DFT results

compound	symmetry	case	method	remark	result
NiScC<sub>2</sub>	P4/nmm	crystal structure from r2SCAN	r2SCAN + Boltzmann transport with a constant relaxation time	this method missed its lab check on Hall coefficients for a constant mean free path; the mean Hall coefficient's sign depends on the scattering that is assumed	ordinary low-field Hall coefficient R<sub>H</sub> for B ∥ a at 295 K (negative for electrons) 0.784 ×10⁻¹⁰ m³/C; ordinary Hall resistivity per unit field ρ<sub>H</sub>/B at 295 K for weak B along c (negative for electron-like conduction) 1.33 ×10⁻¹⁰ m³/C; ordinary ⟨R<sub>H</sub>⟩ (295 K, B → 0, orientation average) 0.966 ×10⁻¹⁰ m³/C
SrIn4	I4/mmm	r2SCAN structure	LAK + Boltzmann transport with a constant mean free path	the same calculation in r2SCAN missed its lab check; so anisotropic that a polycrystal's value can lie far from the mean	ordinary low-field Hall coefficient R<sub>H</sub> for B ∥ a at 295 K (negative for electrons) 7.79 ×10⁻¹⁰ m³/C; ordinary Hall resistivity per unit field ρ<sub>H</sub>/B at 295 K for weak B along c (negative for electron-like conduction) 13.3 ×10⁻¹⁰ m³/C; ordinary ⟨R<sub>H</sub>⟩ (295 K, B → 0, orientation average) 9.63 ×10⁻¹⁰ m³/C
PtSrGe<sub>3</sub>	I4mm	crystal structure from r2SCAN	r2SCAN + Boltzmann transport with a constant mean free path	this method missed its lab check; the bands' parts of the mean Hall coefficient nearly cancel, so unequal scattering could change even its sign	ordinary low-field Hall coefficient R<sub>H</sub> for B ∥ a at 295 K (negative for electrons) 0.422 ×10⁻¹⁰ m³/C; ordinary Hall resistivity per unit field ρ<sub>H</sub>/B at 295 K for weak B along c (negative for electron-like conduction) 4.37 ×10⁻¹⁰ m³/C; ordinary ⟨R<sub>H</sub>⟩ (295 K, B → 0, orientation average) 1.74 ×10⁻¹⁰ m³/C
A15 CoV<sub>3</sub>	-	crystal structure from r2SCAN	LAK + Boltzmann transport with a constant relaxation time	the same calculation in r2SCAN missed its lab check on Hall coefficients for a constant mean free path	weak-field ordinary Hall coefficient at 295 K 1.36 ×10⁻¹⁰ m³/C
BePd<sub>3</sub>	Cmcm	after r2SCAN structural relaxation, unit cell with a < c < b	r2SCAN + Boltzmann transport with a constant relaxation time	this method missed its lab check on Hall coefficients for a constant mean free path	ordinary low-field Hall coefficient R<sub>H</sub> for B ∥ a at 295 K (negative for electrons) -1.84 ×10⁻¹⁰ m³/C; ordinary Hall effect (OHE) coefficient in a weak b-axis magnetic field at 295 K (negative for electrons) -2.33 ×10⁻¹⁰ m³/C; ordinary Hall resistivity per unit field ρ<sub>H</sub>/B at 295 K for weak B along c (negative for electron-like conduction) -1.59 ×10⁻¹⁰ m³/C; ordinary ⟨R<sub>H</sub>⟩ (295 K, B → 0, orientation average) -1.92 ×10⁻¹⁰ m³/C
anti-CdI2-type Ag<sub>2</sub>F	-	-	PBEsol + Boltzmann transport with electron-phonon scattering	the same calculation in r2SCAN missed its lab check on Hall coefficients for a constant mean free path; so anisotropic that a polycrystal's value can lie far from the mean	ordinary low-field Hall coefficient R<sub>H</sub> for B ∥ a at 295 K (negative for electrons) -5.73 ×10⁻¹⁰ m³/C; ordinary Hall resistivity per unit field ρ<sub>H</sub>/B at 295 K for weak B along c (negative for electron-like conduction) -2.40 ×10⁻¹⁰ m³/C; ordinary ⟨R<sub>H</sub>⟩ (295 K, B → 0, orientation average) -4.62 ×10⁻¹⁰ m³/C; phonon-limited μ<sub>H</sub> at 295 K (from directional averages) 34 cm²/Vs
Ga<sub>2</sub>Li<sub>3</sub>	R-3m	crystal structure from r2SCAN	PBEsol + Boltzmann transport with a constant relaxation time	the same calculation in r2SCAN missed its lab check on Hall coefficients for a constant mean free path	ordinary low-field Hall coefficient R<sub>H</sub> for B ∥ a at 295 K (negative for electrons) 1.46 ×10⁻¹⁰ m³/C; ordinary Hall resistivity per unit field ρ<sub>H</sub>/B at 295 K for weak B along c (negative for electron-like conduction) 6.31 ×10⁻¹⁰ m³/C; ordinary ⟨R<sub>H</sub>⟩ (295 K, B → 0, orientation average) 3.08 ×10⁻¹⁰ m³/C
Al<sub>4</sub>Pt<sub>13</sub>Y<sub>6</sub>	Im-3m	crystal structure from r2SCAN	r2SCAN + SOC + Boltzmann transport with a constant relaxation time	the same calculation in r2SCAN missed its lab check on Hall coefficients for a constant mean free path	weak-field ordinary Hall coefficient at 295 K -5.12 ×10⁻¹⁰ m³/C
B20 PtAl	P213	r2SCAN structure	PBEsol + Boltzmann transport with a constant relaxation time	the same calculation in r2SCAN missed its lab check on Hall coefficients for a constant mean free path	weak-field ordinary Hall coefficient at 295 K 5.55 ×10⁻¹⁰ m³/C
Lu<sub>5</sub>Si<sub>3</sub>	P6<sub>3</sub>/mcm	crystal structure from r2SCAN	r2SCAN + SOC + Boltzmann transport with a constant relaxation time	the same calculation in r2SCAN missed its lab check on Hall coefficients for a constant mean free path	ordinary low-field Hall coefficient R<sub>H</sub> for B ∥ a at 295 K (negative for electrons) -18.8 ×10⁻¹⁰ m³/C; ordinary Hall resistivity per unit field ρ<sub>H</sub>/B at 295 K for weak B along c (negative for electron-like conduction) -31.0 ×10⁻¹⁰ m³/C; ordinary ⟨R<sub>H</sub>⟩ (295 K, B → 0, orientation average) -22.9 ×10⁻¹⁰ m³/C
NiAs-type ScTe	-	crystal structure from r2SCAN	LAK + Boltzmann transport with a constant relaxation time	the same calculation in r2SCAN missed its lab check on Hall coefficients for a constant mean free path; without dispersion, so weakly bound layers or chains may lie too far apart; so anisotropic that a polycrystal's value can lie far from the mean	ordinary low-field Hall coefficient R<sub>H</sub> for B ∥ a at 295 K (negative for electrons) -1.57 ×10⁻¹⁰ m³/C; ordinary Hall resistivity per unit field ρ<sub>H</sub>/B at 295 K for weak B along c (negative for electron-like conduction) 8.73 ×10⁻¹⁰ m³/C; ordinary ⟨R<sub>H</sub>⟩ (295 K, B → 0, orientation average) 1.86 ×10⁻¹⁰ m³/C
NiTa<sub>2</sub>Se<sub>5</sub>	Cmcm	r2SCAN-relaxed structure, a < b < c	HSE06 + Boltzmann transport with a constant relaxation time	the same calculation in r2SCAN missed its lab check on Hall coefficients for a constant mean free path; without dispersion, so weakly bound layers or chains may lie too far apart; its Fermi surface is small, so slight doping could change this greatly; the mean Hall coefficient's sign depends on the scattering that is assumed; so anisotropic that a polycrystal's value can lie far from the mean	ordinary low-field Hall coefficient R<sub>H</sub> for B ∥ a at 295 K (negative for electrons) -68.4 ×10⁻¹⁰ m³/C; ordinary Hall effect (OHE) coefficient in a weak b-axis magnetic field at 295 K (negative for electrons) 315 ×10⁻¹⁰ m³/C; ordinary Hall resistivity per unit field ρ<sub>H</sub>/B at 295 K for weak B along c (negative for electron-like conduction) -89.5 ×10⁻¹⁰ m³/C; ordinary ⟨R<sub>H</sub>⟩ (295 K, B → 0, orientation average) 52.5 ×10⁻¹⁰ m³/C
NbCoSi	Pnma	r2SCAN structure, axes b < a < c	r2SCAN + SOC + Boltzmann transport with a constant mean free path	the same calculation in r2SCAN missed its lab check; the mean Hall coefficient's sign depends on the scattering that is assumed	ordinary low-field Hall coefficient R<sub>H</sub> for B ∥ a at 295 K (negative for electrons) -7.95 ×10⁻¹⁰ m³/C; ordinary Hall effect (OHE) coefficient in a weak b-axis magnetic field at 295 K (negative for electrons) 10.3 ×10⁻¹⁰ m³/C; ordinary Hall resistivity per unit field ρ<sub>H</sub>/B at 295 K for weak B along c (negative for electron-like conduction) 10.7 ×10⁻¹⁰ m³/C; ordinary ⟨R<sub>H</sub>⟩ (295 K, B → 0, orientation average) 4.35 ×10⁻¹⁰ m³/C
KNb4O5F	P4/mmm	r2SCAN structure	LAK + Boltzmann transport with a constant mean free path	the same calculation in r2SCAN missed its lab check; a component's sign depends on the scattering that is assumed; so anisotropic that a polycrystal's value can lie far from the mean	ordinary low-field Hall coefficient R<sub>H</sub> for B ∥ a at 295 K (negative for electrons) -3.75 ×10⁻¹⁰ m³/C; ordinary Hall resistivity per unit field ρ<sub>H</sub>/B at 295 K for weak B along c (negative for electron-like conduction) -0.374 ×10⁻¹⁰ m³/C; ordinary ⟨R<sub>H</sub>⟩ (295 K, B → 0, orientation average) -2.62 ×10⁻¹⁰ m³/C
cuprostibite (Cu<sub>2</sub>Sb)	-	crystal structure from r2SCAN	r2SCAN + Boltzmann transport with a constant mean free path	this method missed its lab check	ordinary low-field Hall coefficient R<sub>H</sub> for B ∥ a at 295 K (negative for electrons) 1.05 ×10⁻¹⁰ m³/C; ordinary Hall resistivity per unit field ρ<sub>H</sub>/B at 295 K for weak B along c (negative for electron-like conduction) 1.57 ×10⁻¹⁰ m³/C; ordinary ⟨R<sub>H</sub>⟩ (295 K, B → 0, orientation average) 1.22 ×10⁻¹⁰ m³/C
Al<sub>7</sub>Ag<sub>2</sub>Ca<sub>3</sub>	R-3m	crystal structure from r2SCAN	r2SCAN + SOC + Boltzmann transport with a constant mean free path	the same calculation in r2SCAN missed its lab check; the mean Hall coefficient's sign depends on the scattering that is assumed	ordinary low-field Hall coefficient R<sub>H</sub> for B ∥ a at 295 K (negative for electrons) -0.874 ×10⁻¹⁰ m³/C; ordinary Hall resistivity per unit field ρ<sub>H</sub>/B at 295 K for weak B along c (negative for electron-like conduction) 1.62 ×10⁻¹⁰ m³/C; ordinary ⟨R<sub>H</sub>⟩ (295 K, B → 0, orientation average) -0.044 ×10⁻¹⁰ m³/C
cubic Sn<sub>3</sub>Y	-	-	PBEsol + Boltzmann transport with electron-phonon scattering	the same calculation in r2SCAN missed its lab check on Hall coefficients for a constant mean free path; may not be converged; the functionals disagree on the Hall coefficient's sign; the phonons aren't converged	weak-field ordinary Hall coefficient at 295 K 0.012 ×10⁻¹⁰ m³/C
Ni<sub>3</sub>Hf	R-3m	crystal structure from r2SCAN	HSE06 + Boltzmann transport with a constant mean free path	the same calculation in r2SCAN missed its lab check; the mean Hall coefficient's sign depends on the scattering that is assumed; so anisotropic that a polycrystal's value can lie far from the mean	ordinary low-field Hall coefficient R<sub>H</sub> for B ∥ a at 295 K (negative for electrons) -6.00 ×10⁻¹⁰ m³/C; ordinary Hall resistivity per unit field ρ<sub>H</sub>/B at 295 K for weak B along c (negative for electron-like conduction) 12.2 ×10⁻¹⁰ m³/C; ordinary ⟨R<sub>H</sub>⟩ (295 K, B → 0, orientation average) 0.047 ×10⁻¹⁰ m³/C
LiIr3	Imm2	r2SCAN structure, axes a < c < b	HSE06 + Boltzmann transport with a constant mean free path	the same calculation in r2SCAN missed its lab check	ordinary low-field Hall coefficient R<sub>H</sub> for B ∥ a at 295 K (negative for electrons) 1.80 ×10⁻¹⁰ m³/C; ordinary Hall effect (OHE) coefficient in a weak b-axis magnetic field at 295 K (negative for electrons) 0.662 ×10⁻¹⁰ m³/C; ordinary Hall resistivity per unit field ρ<sub>H</sub>/B at 295 K for weak B along c (negative for electron-like conduction) 2.09 ×10⁻¹⁰ m³/C; ordinary ⟨R<sub>H</sub>⟩ (295 K, B → 0, orientation average) 1.52 ×10⁻¹⁰ m³/C
In<sub>4</sub>K	I4/mmm	crystal structure from r2SCAN	r2SCAN + Boltzmann transport with a constant mean free path	this method missed its lab check; the mean Hall coefficient's sign depends on the scattering that is assumed; the bands' parts of the mean Hall coefficient nearly cancel, so unequal scattering could change even its sign; so anisotropic that a polycrystal's value can lie far from the mean	ordinary low-field Hall coefficient R<sub>H</sub> for B ∥ a at 295 K (negative for electrons) 1.27 ×10⁻¹⁰ m³/C; ordinary Hall resistivity per unit field ρ<sub>H</sub>/B at 295 K for weak B along c (negative for electron-like conduction) 3.46 ×10⁻¹⁰ m³/C; ordinary ⟨R<sub>H</sub>⟩ (295 K, B → 0, orientation average) 2.00 ×10⁻¹⁰ m³/C
BiNi<sub>2</sub>Y<sub>5</sub>	I4/mcm	crystal structure from r2SCAN	HSE06 + Boltzmann transport with a constant mean free path	the same calculation in r2SCAN missed its lab check	ordinary low-field Hall coefficient R<sub>H</sub> for B ∥ a at 295 K (negative for electrons) 2.21 ×10⁻¹⁰ m³/C; ordinary Hall resistivity per unit field ρ<sub>H</sub>/B at 295 K for weak B along c (negative for electron-like conduction) -6.24 ×10⁻¹⁰ m³/C; ordinary ⟨R<sub>H</sub>⟩ (295 K, B → 0, orientation average) -0.605 ×10⁻¹⁰ m³/C
aurostibite (AuSb<sub>2</sub>)	-	crystal structure from r2SCAN	PBEsol + Boltzmann transport with a constant mean free path	the same calculation in r2SCAN missed its lab check	weak-field ordinary Hall coefficient at 295 K -1.07 ×10⁻¹⁰ m³/C
RuLu	Pm-3m	crystal structure from r2SCAN	r2SCAN + Boltzmann transport with a constant mean free path	this method missed its lab check	weak-field ordinary Hall coefficient at 295 K 1.08 ×10⁻¹⁰ m³/C
V<sub>3</sub>GeN	Cmcm	after r2SCAN structural relaxation, unit cell with a < c < b	HSE06 + Boltzmann transport with a constant mean free path	the same calculation in r2SCAN missed its lab check; a lower, magnetic state may exist; a component's sign depends on the scattering that is assumed	ordinary low-field Hall coefficient R<sub>H</sub> for B ∥ a at 295 K (negative for electrons) 0.092 ×10⁻¹⁰ m³/C; ordinary Hall effect (OHE) coefficient in a weak b-axis magnetic field at 295 K (negative for electrons) -0.630 ×10⁻¹⁰ m³/C; ordinary Hall resistivity per unit field ρ<sub>H</sub>/B at 295 K for weak B along c (negative for electron-like conduction) -5.79 ×10⁻¹⁰ m³/C; ordinary ⟨R<sub>H</sub>⟩ (295 K, B → 0, orientation average) -2.11 ×10⁻¹⁰ m³/C
Zr<sub>5</sub>Sb<sub>3</sub>Se	P6<sub>3</sub>/mcm	crystal structure from r2SCAN	r2SCAN + SOC + Boltzmann transport with a constant mean free path	the same calculation in r2SCAN missed its lab check	ordinary low-field Hall coefficient R<sub>H</sub> for B ∥ a at 295 K (negative for electrons) -0.007 ×10⁻¹⁰ m³/C; ordinary Hall resistivity per unit field ρ<sub>H</sub>/B at 295 K for weak B along c (negative for electron-like conduction) 6.65 ×10⁻¹⁰ m³/C; ordinary ⟨R<sub>H</sub>⟩ (295 K, B → 0, orientation average) 2.21 ×10⁻¹⁰ m³/C
Sn<sub>2</sub>Ru	I4/mcm	crystal structure from r2SCAN	LAK + Boltzmann transport with a constant mean free path	the same calculation in r2SCAN missed its lab check; a component's sign depends on the scattering that is assumed	ordinary low-field Hall coefficient R<sub>H</sub> for B ∥ a at 295 K (negative for electrons) 1.84 ×10⁻¹⁰ m³/C; ordinary Hall resistivity per unit field ρ<sub>H</sub>/B at 295 K for weak B along c (negative for electron-like conduction) 1.29 ×10⁻¹⁰ m³/C; ordinary ⟨R<sub>H</sub>⟩ (295 K, B → 0, orientation average) 1.66 ×10⁻¹⁰ m³/C
L12 Cu<sub>3</sub>Pd	Pm-3m	-	r2SCAN + Boltzmann transport with electron-phonon scattering	this method missed its lab check on Hall coefficients for a constant mean free path	weak-field ordinary Hall coefficient at 295 K -0.714 ×10⁻¹⁰ m³/C; phonon-limited Hall mobility μ<sub>H</sub> at 295 K 26 cm²/Vs
Rh<sub>3</sub>Li	Imm2	after r2SCAN structural relaxation, unit cell with a < c < b	r2SCAN + Boltzmann transport with a constant mean free path	this method missed its lab check; so anisotropic that a polycrystal's value can lie far from the mean	ordinary low-field Hall coefficient R<sub>H</sub> for B ∥ a at 295 K (negative for electrons) 0.678 ×10⁻¹⁰ m³/C; ordinary Hall effect (OHE) coefficient in a weak b-axis magnetic field at 295 K (negative for electrons) 0.696 ×10⁻¹⁰ m³/C; ordinary Hall resistivity per unit field ρ<sub>H</sub>/B at 295 K for weak B along c (negative for electron-like conduction) 1.34 ×10⁻¹⁰ m³/C; ordinary ⟨R<sub>H</sub>⟩ (295 K, B → 0, orientation average) 0.905 ×10⁻¹⁰ m³/C
Sn<sub>7</sub>Ir<sub>3</sub>	Im-3m	crystal structure from r2SCAN	LAK + Boltzmann transport with a constant relaxation time	the same calculation in r2SCAN missed its lab check on Hall coefficients for a constant mean free path; its Fermi surface is small, so slight doping could change this greatly	weak-field ordinary Hall coefficient at 295 K 479 ×10⁻¹⁰ m³/C
Mo<sub>3</sub>BaSe<sub>3</sub>	P6<sub>3</sub>/m	crystal structure from r2SCAN	PBEsol + Boltzmann transport with a constant mean free path	the same calculation in r2SCAN missed its lab check; the mean Hall coefficient's sign depends on the scattering that is assumed; may not be converged; so anisotropic that a polycrystal's value can lie far from the mean	ordinary low-field Hall coefficient R<sub>H</sub> for B ∥ a at 295 K (negative for electrons) -6.12 ×10⁻¹⁰ m³/C; ordinary Hall resistivity per unit field ρ<sub>H</sub>/B at 295 K for weak B along c (negative for electron-like conduction) 2.33 ×10⁻¹⁰ m³/C; ordinary ⟨R<sub>H</sub>⟩ (295 K, B → 0, orientation average) -3.30 ×10⁻¹⁰ m³/C
YAu2	I4/mmm	r2SCAN structure	HSE06 + Boltzmann transport with a constant relaxation time	the same calculation in r2SCAN missed its lab check on Hall coefficients for a constant mean free path; the mean Hall coefficient's sign depends on the scattering that is assumed	ordinary low-field Hall coefficient R<sub>H</sub> for B ∥ a at 295 K (negative for electrons) -3.35 ×10⁻¹⁰ m³/C; ordinary Hall resistivity per unit field ρ<sub>H</sub>/B at 295 K for weak B along c (negative for electron-like conduction) 1.41 ×10⁻¹⁰ m³/C; ordinary ⟨R<sub>H</sub>⟩ (295 K, B → 0, orientation average) -1.76 ×10⁻¹⁰ m³/C
Nb<sub>5</sub>Si<sub>3</sub>	I4/mcm	crystal structure from r2SCAN	HSE06 + Boltzmann transport with a constant mean free path	the same calculation in r2SCAN missed its lab check	ordinary low-field Hall coefficient R<sub>H</sub> for B ∥ a at 295 K (negative for electrons) -4.57 ×10⁻¹⁰ m³/C; ordinary Hall resistivity per unit field ρ<sub>H</sub>/B at 295 K for weak B along c (negative for electron-like conduction) -6.50 ×10⁻¹⁰ m³/C; ordinary ⟨R<sub>H</sub>⟩ (295 K, B → 0, orientation average) -5.21 ×10⁻¹⁰ m³/C